Simulation summary

orthorhombic Al5P2As2Sb [Imm2] by r2SCAN meta-GGA → volume 23 Å³/atom
rock-salt ZrC [Fm-3m], (110)-oriented surface, d_slab = 8.3 Å by optB86b-vdW → work function 3.8 eV; vs experimental value: ZrC (Fm-3m): work function 3.8 eV
4H-SnS2, atomically thin sheet, 1L by HSE06@PBE → electron affinity 5.0 eV; vs experimental value: SnS2 (P-3m1): electron affinity 4.16 eV (single crystal, 300 K, slight surface contamination, possible band bending, XPS and IPES)
orthorhombic HfZrO4 [Pmmn], (010)-oriented surface, d_slab = 5.4 Å by DFT (PBE) → surface energy 1.6 J/m2